Calculated properties

(013) Y2 Zn1 surface (Pnma) by r2SCAN -> surface energy σ 1.21 J/m2
In2 S4 Sr1 (Cccm) by r2SCAN -> modulus of elasticity in shear 20 GPa, elastic modulus (E) 52 GPa
ScTiTaOs4Al (P4/mmm) by r2SCAN -> mean E_vac for a set of vacancies 2.60 eV
Ir2 Mg9 O130 Te59 (P1) by r2SCAN -> average volume per atom 14.3 A^3/atom
C1 La1 O7 Re1 (Iba2) by r2SCAN+rVV10 -> E_f -2.30 eV per atom
beta-Li2TiO3 by r2SCAN -> total magnetic moment per atom 0.00 μ_B/atom
Ca2 Cs2 Hf1 O10 Ta2 (P2_1/c) by r2SCAN -> ρ_calc 6.81 g/cm³, formation energy ΔE_cp relative to the most competing phases 11 meV per atom, atomisation energy per atom 6.45 eV per atom
Zr4Co2N (Fd-3m) by r2SCAN -> average volume per atom 16.1 A^3/atom